compound, space group, method, remark, formation enthalpy [eV/atom]
SnSTe, No. 156, DFT (LDA), doubtful: it includes the strain energy of another functional's geometry, -0.24
TiSnO4, No. 119, DFT-PBE, doubtful: it includes the strain energy of another functional's geometry, -2.13
Na3Ag2Cl5, No. 71, DFT-PBEsol, -, -1.28
SbAsTa2O8, Pnn2, DFT-PBE, -, -2.17
WMo3STe7, No. 156, DFT (LDA), doubtful: it includes the strain energy of another functional's geometry, -0.31
potassium tetrafluoroaluminate, No. 119, r2SCAN+rVV10, -, -3.54
HfSbCl, No. 156, PBE+D3(BJ), -, -0.88
SnCN2H5I3, Amm2, PET-MAD-S 1.6 (machine-learned potential), -, -0.42